Computed values

Formula & Space group & Functional & Bulk modulus K [GPa] \\
\hline
Sr7HfN6 & Pbcn & r²SCAN & 54 \\
Y2AuIn & Fm-3m & r2SCAN+rVV10 & 79 \\
orthorhombic Hf3Sc & Cmcm, No. 63 & r²SCAN & 95 \\
Ta8InC4 & C2/m & r²SCAN & 235 \\
InTeS & P21 & r2SCAN+rVV10 & 14 \\
MnBO3 & C2/c & r2SCAN+U & 160 \\
tetragonal CuZr2Sb3 & P-4m2, No. 115 & r²SCAN & 98 \\
rhombohedral GaCo5Mn4 & R-3m, No. 166 & r²SCAN & 179 \\
monoclinic In5As3S3 & Cm, No. 8 & r²SCAN & 37 \\
rhombohedral HfSrSb2 & R-3m, No. 166 & r2SCAN+rVV10 & 59 \\
cubic In4SbAs3 & P-43m, No. 215 & r2SCAN+rVV10 & 56 \\
monoclinic Mn2HgCuO6 & C2/m, No. 12 & r2SCAN+U & 81 \\